First-principles data

formula & case & functional & remark & result \\
\hline
bare Co(0001) & reaction Ru(EtCp)2 → Ru(EtCp)* + EtCp* (Ru(EtCp)2 = bis(ethylcyclopentadienyl)ruthenium) at a full inhibitor layer of aniline (bound by aniline → C6H6N* + ½ H2; 2.0 per nm²), less one molecule per cell,, 1.47 nm² cell, gas at 10 Pa & transition-state theory on optB88-vdW//r2SCAN+rVV10 & not checked against measurements; from a constrained structure, not a true saddle; the product can fall back, so it assumes a further step that takes 1 s; the top may be a constrained point on the way into the layer; with estimated vibrations & log10 of the net rate per site in s⁻¹, ignoring competing reactions (150 °C) 4.1; log10 of the net rate per site in s⁻¹, ignoring competing reactions (250 °C) 2.9; log10 of the net rate per site in s⁻¹, ignoring competing reactions (350 °C) 0.4 \\
amorphous Al2O3 with 7.2 OH/nm² & reaction C4H11Si* + H* → C4H10 + H2Si* at a full inhibitor layer of butylsilane (bound by SiH3(nBu) + H* → SiC4H11* + H2; 2.7 per nm²), supercell area of 1.11 nm² & transition-state theory on ωB97M-V//r2SCAN+rVV10 & r2SCAN+rVV10 missed its lab check on layers' densities and losses; one patch of a glass that a learned potential made; the loss may only thin the layer; the slab has a lower form; with estimated vibrations & log10 of the net rate per site in s⁻¹, ignoring competing reactions (150 °C) -8.8; log10 of the net rate per site in s⁻¹, ignoring competing reactions (250 °C) -4.7; log10 of the net rate per site in s⁻¹, ignoring competing reactions (350 °C) -1.8; log10 of the net rate per site in s⁻¹, ignoring competing reactions (450 °C) 0.2 \\